Simulation summary

We ran HLE16 on GaGeO3 (space group P-31m) (remark: doubtful) and found that its hole effective mass m_h* harmonically averaged over directions is 0.613 m_0.